{"compound": "Si(111):H (1 H per top Si)", "system": "etch step (*Si)3Si• + CF3I(g) → (*Si)3SiI + CF3(g) (the dangling bond taking I from CF3I), supercell cross-section 1.15 nm²", "method": "HSE06-D3(BJ)//r²SCAN+rVV10", "remark": "not checked against measurements", "E_ads of the reactant (negative if bound) [eV]": -0.40, "ΔE (separated reactants → separated products) [eV]": -0.86, "energy of reaction from infinitely separated reactants to surface-bound products prior to desorption [eV]": -0.98, "desorption energy E_des of the volatile product [eV]": 0.12}
{"compound": "gas-phase dissociative ionization e⁻ + TaCl4(OEt) → TaCl3(OEt) + Cl⁺ + 2 e⁻", "method": "PBE0-D3(BJ)//ωB97X-D3(BJ)", "remark": "not checked against measurements", "thermochemical reaction threshold ΔE(0 K) [eV]": 16.87}
{"compound": "In(acac)3 adsorbed on bare wurtzite ZnO(10-10)", "system": "0.54 intact molecules per nm²", "method": "HSE06-D3//r²SCAN+rVV10", "remark": "not checked against measurements; partly dissociated, with a bond stretched by over 18%", "E_ad (negative values indicate attraction to the surface) [eV]": -4.06}
{"compound": "amorphous SiO2 with 4.1 OH per nm²", "system": "reaction O-H* + Ru(acac)2(CO)2 → O-Ru(acac)(CO)2* + Hacac (Ru(acac)2(CO)2 = bis(acetylacetonato)dicarbonylruthenium), 1.45 nm² cell", "method": "optB88-vdW//r²SCAN+rVV10", "remark": "r2SCAN+rVV10 missed its lab check on barriers; an approximate top, which may be no true saddle; crowded by its periodic images; one patch of a glass that a learned potential made; the saddle may be that of another motion; the slab has a lower form", "activation energy from the adsorbed state [eV]": 1.03, "transition-state energy referenced to the reactants at infinite separation [eV]": -0.52}
{"compound": "near-interface V_O, SiO₂ on Si-strained Si₀.₇₅Ge₀.₂₅(001)", "system": "2.0 Å into the amorphous SiO2 from interface 1, total charge 0, reaction: Si-Si + H2O → Si-OH + H-Si", "method": "HISS", "remark": "one path at one site in one model; not checked against measurements", "forward activation energy [eV]": 1.10, "reverse activation energy [eV]": 2.48, "reaction energy, ΔE [eV]": -1.38}
{"compound": "single gas-phase pair of neutral Ne and Re atoms", "system": "lowest electronic state found, classical scattering, repulsive part of the potential, vs. center-of-mass energy", "method": "scalar-relativistic ωB97M-V", "remark": "not checked against measurements", "diffusion cross-section Q⁽¹⁾ at E = 100 eV [Å²]": 3.34, "diffusion cross-section Q⁽¹⁾ at E = 300 eV [Å²]": 1.98, "diffusion cross-section Q⁽¹⁾ at E = 1000 eV [Å²]": 1.04, "diffusion cross-section Q⁽¹⁾ at E = 3000 eV [Å²]": 0.520}
{"compound": "amorphous InGaZnO4 of low density (4.75 g/cm³)", "system": "Ga atom (neighbours O at 1.83, 1.85 and 1.86 Å; H at 1.60 Å; nearest metal Zn at 3.12 Å; 1.6 Å from the defect) at an O vacancy holding one H (charge +1; as H on metal; the missing O was bonded to 2 In, 1 Ga and 1 Zn; nearest metals Zn at 2.1 Å, Ga at 2.2 Å, In at 2.6 Å, In at 2.7 Å and Ga at 3.3 Å)", "method": "LAK on r²SCAN geometries", "remark": "such values missed their lab check; a learned potential made the glass", "gallium-71 quadrupolar coupling C_Q [MHz]": 11.2, "electric field gradient asymmetry parameter": 0.67}
{"compound": "interstitial C at the metastable form of the coincidence interface of C54 TiSi2(001) with N-terminated wurtzite AlN(000-1)", "system": "interfacial area of 0.79 nm² per solute, 4:9 surface-cell matching, rotated 0.1°, strains of 2.5% and 1.9% applied to AlN, a the shortest and c the longest lattice axis", "method": "RPBE", "remark": "the same calculation in r2SCAN missed its lab check; an idealized interface, with no sites tried inside the AlN; the clean interface may be only metastable; the fracture surfaces are metastable; the conductor would break within itself first", "Rice-Wang embrittlement energy per solute atom, signed negative for embrittlers and positive for cohesion enhancers, solute ending up on the TiSi₂ fracture surface [eV]": -0.45}
{"compound": "aqueous cleavage of the Si-Si bond of SiH-Si under the dimer of a nine-atom cage cut from Si(100) and capped with H (a cluster model of silicon) by water", "system": "pure water, 3 explicit water molecules added, direct reaction, no adduct formed", "method": "ωB97M-V/SMD//B3LYP-D4", "remark": "this method missed its lab check", "overall free-energy barrier ΔG‡ (25 °C, largest climb from the reactants or any earlier minimum) [kJ mol⁻¹]": 128.7, "lg(k/s⁻¹) per bond from Eyring theory in pure H2O at 25 °C": -9.7}
{"compound": "solid Er(C11H20NO2)3 (C11H20NO2 has SMILES COCCN=C(C)C=C([O-])C(C)(C)C)", "system": "crystalline molecular solid, P1̄ symmetry, primitive-cell Z = 2", "method": "rev-vdW-DF2", "d_avg(Er–O) [angstrom]": 2.261, "d_avg(Er–N) [angstrom]": 2.453, "intermolecular d_min(C···H) [angstrom]": 2.71, "closest intermolecular H···H contact [angstrom]": 2.22, "intermolecular d_min(O···H) [angstrom]": 2.59}
{"compound": "Si on the Al sublattice at the Σ5 (310)[001] symmetric tilt GB of θ-phase CuAl₂", "system": "replacing aluminum 1.6 Å from the grain-boundary plane, one solute atom for every 0.91 nm²", "method": "r2SCAN", "remark": "not checked against measurements", "E_seg vs. substitutional solute in bulk CuAl₂ (E_seg < 0: segregation favored) [eV]": 0.10}
{"compound": "the gas-phase reaction PMe2(nPr) → PMe2 + nPr", "method": "a collision-limit estimate on r²SCAN-D4//PBE0-D3(BJ)", "remark": "not checked against measurements", "log10 of an upper bound on the high-pressure rate constant in s⁻¹ at 200 °C": -9.8, "log10 of an upper bound on the high-pressure rate constant in s⁻¹ at 300 °C": -4.6, "log10 of an upper bound on the high-pressure rate constant in s⁻¹ at 400 °C": -1.0}
{"compound": "gas-phase DEA reaction RuClBr₂ + e⁻ → RuClBr + Br⁻", "method": "CCSD(T)//ωB97X-D3(BJ)", "remark": "not checked against measurements", "thermochemical reaction threshold ΔE(0 K) [eV]": -1.35}
{"compound": "diamond-cubic Ge", "space_group": "Fd-3m", "system": "Y on Ge's site, charge -1, Y relaxed off the site, no free-carrier scattering, 1e20 defects/cm³, 300 K, relaxation-time approximation", "method": "r²SCAN + T-matrix and Boltzmann transport", "remark": "this method missed its lab check on dopants that give free carriers; rough, as an atom is too loosely held to be harmonic", "frequency below which phonons contribute 50% of κ_L [THz]": 1.1, "MFP at the 50% point of the phonon thermal conductivity accumulation function [nm]": 200}
{"compound": "CHNC(CH3)NC adsorbed on Co(0001)", "method": "r²SCAN+rVV10//rev-vdW-DF2", "remark": "the same calculation in rev-vdW-DF2 missed its lab check; some starts fell apart, so it may be short-lived", "formation energy E_f with respect to gaseous CH₄, NH₃ and H₂ [eV]": 6.30}
{"compound": "ordered Hf₀.₅Zr₀.₅O₂", "space_group": "P2₁, monoclinic", "system": "copper atom occupying a zirconium lattice site (Cu_Zr), chemically ordered alloy, growth conditions giving the lowest formation energy, Δμ(Cu) = -0.47 eV, Δμ(Zr) = -9.04 eV with respect to elemental Cu and Zr", "method": "r²SCAN with HSE06 band edges", "remark": "not checked against measurements", "energy of formation for net charge +3 with the electron chemical potential at the VBM [eV]": 1.12, "energy of formation for net charge +2 with the electron chemical potential at the VBM [eV]": 1.64, "energy of formation for net charge +1 with the electron chemical potential at the VBM [eV]": 2.29, "energy of formation for net charge 0 with the electron chemical potential at the VBM [eV]": 3.54, "energy of formation for net charge -1 with the electron chemical potential at the VBM [eV]": 4.46, "energy of formation for net charge -2 with the electron chemical potential at the VBM [eV]": 6.38}
{"compound": "gas-phase reaction e + TiH₂Cl → TiH₂ + Cl⁺ + 2e", "method": "r²SCAN-D4//ωB97X-D3(BJ)", "remark": "not checked against measurements", "thermochemical reaction threshold ΔE(0 K) [eV]": 17.83}
{"compound": "cuprite Cu₂O", "system": "cobalt atom occupying a copper lattice site (Co_Cu)", "method": "r2SCAN", "net atomic charge of Co from Bader analysis, defect charge state +1 [e]": 0.89, "net atomic charge of Co from Bader analysis, defect charge state 0 [e]": 0.67}
{"compound": "monoclinic HfO₂(1̄11) with hydroxyl coverages of 2.3 OH/nm² (terminal) and 2.3 OH/nm² (bridging)", "system": "reaction O-H* + AlMe3 → O-AlMe2* + CH4 (first ligand exchange), periodic surface cell, 1.31 nm²", "method": "rev-vdW-DF2//r²SCAN+rVV10", "remark": "not checked against measurements", "reactant adsorption energy (negative if bound) [eV]": -1.66, "ΔE_rxn from the separated reactants to the separated products [eV]": -2.81, "E_rxn at the most stable site found (separated products vs. separated reactants) [eV]": -3.06, "E_rxn with the gaseous product still adsorbed, relative to the separated reactants [eV]": -2.90, "energy of desorption of the gaseous product [eV]": 0.09}
{"compound": "interstitial Mo in OSG (SiCOH) (a quarter of bridging linkages CH₂)", "system": "+3 charge state, Fermi level at the middle of the gap, averaged over supercells using the most stable site in each", "method": "HSE06 on r²SCAN geometries", "remark": "not checked against measurements; the glass is a bond-switching model", "solution energy relative to a free Mo atom [eV]": 3.87}
{"compound": "CO₂ on Cl-terminated Si₀.₅Ge₀.₅(100)-(2×1), with one Cl per dimer atom", "system": "0.82 intact molecules per nm²", "method": "r²SCAN+rVV10", "remark": "one random arrangement of the alloy", "shortest nonbonded distance from O of the adsorbed species to Cl of the substrate surface [angstrom]": 3.28, "largest change in carbon-oxygen bond length on adsorption [angstrom]": 0.001}
{"compound": "AsGa", "system": "arsenic vacancy defect adjacent to a silicon atom occupying an arsenic lattice site (Vac_As–Si_As), in the q = +2 charge state", "method": "r2SCAN", "Bader effective charge of an individual Ga atom at a distance of 1.7 Å from the defect center [e]": 0.38, "mean QTAIM charge q(Ga) of 2 atoms 3.1 Å from the centre of the defect [e]": 0.52, "mean QTAIM charge q(As) of 3 atoms 3.5 Å from the centre of the defect [e]": -0.66, "mean QTAIM charge q(Ga) of 2 atoms 3.6 Å from the centre of the defect [e]": 0.61, "Bader effective charge of an individual Ga atom at a distance of 4.2 Å from the defect center [e]": 0.52, "mean QTAIM charge q(As) of 2 atoms 4.5 Å from the centre of the defect [e]": -0.65}
{"compound": "first intermediate in the aqueous cleavage of the Si-H bond of Si-H on the dimer of a nine-atom cage cut from Si(100) and capped with H (a cluster model of silicon) by F⁻", "system": "3 further explicit waters, etchant at 1 mol/L, associative path; at this point: adduct", "method": "ωB97M-V/SMD//B3LYP-D4", "Wiberg bond index of the Si–H bond to the leaving group": 0.89, "intrinsic atomic orbital partial charge on the central silicon atom [e]": 0.42, "IAO charge on the leaving H [e]": -0.15, "bond order (Wiberg) of the new Si–O linkage": 0.38}
{"compound": "*H₂O + *F → *HF + *OH on Rh(111)", "method": "harmonic transition-state theory on r²SCAN+rVV10//rev-vdW-DF2", "remark": "the same calculation in rev-vdW-DF2 missed its lab check on barriers; the slab's lower magnetic state isn't used", "log10 of the reverse rate constant in s⁻¹ at 300 °C, per site at unit coverages": 12.7}
{"compound": "a free-standing (111) film of 5 cation layers cut from polar orthorhombic (Pca21) ZrO2", "system": "polar axis c, with 1 × (O replaced by 2 F) on each face per 46 Å² cell", "method": "one-shot HSE06 on r²SCAN+rVV10 orbitals and geometries", "remark": "not checked against measurements; it may have no barrier to the lower form; only metastable", "ionization potential change ΔI compared with the bare slab (bulk valence band top to vacuum level, both faces averaged) [eV]": 0.69}
{"compound": "NH₂/NH-terminated β-Si₃N₄(0001) with 6.0 NH₂ nm⁻² and 6.0 NH nm⁻²", "system": "surface N atom (bonded to H and Si, and to Si of the adsorbate; donating an H bond to N; level with the adsorbate-free surface's top heavy atom) beside the adsorbed product of the step N-H* + Si2Cl6 → N-Si(SiCl3)Cl2* + HCl (SiCl3 = trichlorosilyl), adsorbed at an areal density of 0.67/nm²", "method": "r²SCAN ΔSCF on r²SCAN+rVV10 geometries", "remark": "its lab check passed, but had no case like this; the product may have lower forms", "N 1s binding energy (referenced to the vacuum level of the adsorbate-free surface, calibrated to one measured line) [eV]": 401.74, "N 1s core-level shift with respect to the substrate line [eV]": 1.32, "N 1s CLS in the initial-state approximation, relative to the substrate peak [eV]": 1.08, "final-state contribution to the N 1s core-level shift relative to the substrate peak [eV]": 0.24}
{"compound": "reaction Mo((CH3)3CN)2(N(CH3)2)2* → Mo(CH3C(CH2)(CH3)N)((CH3)3CN)(N(CH3)2)2* + H* on Mo(110)", "method": "RPBE//rev-vdW-DF2", "remark": "this method puts whole depositions too far uphill", "ΔE_rxn (species adsorbed separately) [eV]": -0.03}
{"compound": "combined attack of HF(aq) and H₃O⁺(aq) that cleaves the Si–N bond in silicon nitride modeled as the cluster Si(NHSiH₃)₂(OH)-NHSiH₃", "system": "associative mechanism, 3 additional explicit waters, preformed etchant complex at 1 mol/L", "method": "r²SCAN-D4/SMD//B3LYP-D4", "remark": "this method missed its lab check", "Gibbs free energy change from the separated reactants to the product complex at 25 °C [kJ mol⁻¹]": -57.7}
{"compound": "the reaction acac* + N2H4* → Hacac* + NH2NH* on Ir(111)", "system": "Hacac: acetylacetone (enol), acac: acetylacetonate", "method": "harmonic transition-state theory on r²SCAN+rVV10//rev-vdW-DF2", "remark": "the same calculation in rev-vdW-DF2 missed its lab check on barriers", "log10 of the forward rate constant in s⁻¹ at 200 °C, per site at unit coverages": 11.8, "log10 of the forward rate constant in s⁻¹ at 300 °C, per site at unit coverages": 11.9, "log10 of the forward rate constant in s⁻¹ at 400 °C, per site at unit coverages": 12.0, "log10 of the reverse rate constant in s⁻¹ at 300 °C, per site at unit coverages": 10.0}
{"compound": "B₂Zr", "space_group": "P6/mmm, hexagonal", "system": "γ-line for a rigid shift of 1/3[112̄0] on the (0001) plane, slip between atomic layers separated by 1.78 Å", "method": "RPBE on r²SCAN geometries", "remark": "not checked against measurements", "unstable SFE with out-of-plane relaxation only [mJ/m²]": 3239}
{"compound": "gaseous MoMe(CO)2⁺", "system": "triplet, cation of: dicarbonyl(methyl)molybdenum", "method": "B2GP-PLYP-D3(BJ)//ωB97X-D3(BJ)", "remark": "the singlet is spin-contaminated, so the true gap is probably about twice this", "relative electronic energy of the singlet (triplet = 0) [eV]": 0.29}
{"compound": "dissociation step *SiH₃CH₃ → *CH₃ + *SiH₃ on the (0001) facet of Ru", "method": "rev-vdW-DF2", "remark": "this method missed its lab check; it probably has a faster way to split; only an estimate, as no saddle converged; a reactant or product has no intact minimum", "transition-state level on the energy profile, with the gas-phase reactant as zero [eV]": -2.02}